DFT results

DFT (r2SCAN) predicts that Na₃BeF₅ [P4/nmm] has a density ρ of 2.61 g cm⁻³, an E_hull (compound itself excluded from the hull) of 8 meV atom⁻¹ and a crystal binding energy relative to isolated atoms of 4.45 eV per atom.
strained cells' levels (r²SCAN, without spin-orbit coupling) gives alpha-TeO2 [P41212] (temperature: 300, bands: hse06, carriers: holes, doping: 19) a hole deformation potential Ξ_h of 1.0 eV.
DFT-PBEsol gives TiGeO₄ [P2/c] a density ρ of 5.26 g cm⁻³.
In the lab, BaO (cubic, Fm-3m) shows a density of 5.992 g/cm³ (single crystal, 298 K). In the lab, BaO (rock salt, Fm-3m) shows a cohesive energy of 235 kcal/mol. r²SCAN+rVV10 predicts that NiAs-type BaO [P63/mmc] has a density ρ of 6.11 g cm⁻³ and a crystal binding energy relative to isolated atoms of 5.25 eV per atom.